## low-cristobalite SiO$_{2}$(101) carrying 4.9 single (Q³) SiOH groups per 100 Å², reaction O-H* + [Cu(iPr-amd)]2 → O-Cu2(iPr-amd)* + HiPr-amd (first ligand exchange; iPr-amd = N,N'-diisopropylacetamidinato), simulation cell of area 1.63 nm²
HSE06-D3(BJ)//r2SCAN+rVV10 results
remark: not checked against measurements
reactant E$_{ad}$ (negative for exothermic adsorption): -1.79 eV
E$_{rxn}$ (non-interacting reactants to non-interacting products): -0.09 eV
reaction energy from separated reactants to separated products at the most favorable site found: -0.19 eV
ΔE$_{rxn}$ from separated reactants to products still adsorbed on the surface: -1.30 eV
E$_{des}$ of the gas-phase product: 1.20 eV